First-principles data

Pbam Y4C5(110) on P-1 Ca2V2O7(101) by r2SCAN+rVV10 with HSE06 band edges (remark: this method failed a lab check: a barrier's change between two metals on one substrate) → Schottky barrier height for electrons 0.638 eV, Schottky barrier height for holes 3.87 eV
Pmmn RuB2(001) on R3m MoS2(0001) by r2SCAN+rVV10 (remark: this method failed a lab check: work of separation) → ideal work of separation 1.43 J/m²